{"compound": "orthorhombic AlCoSi", "space_group": "Pnma, no. 62", "system": "temperature: 1600", "method": "PET-MAD", "max(αa, αb, αc) − min(αa, αb, αc) for 300–1600 K (MD, universal ML potential) [×10⁻⁶ K⁻¹]": 4.2}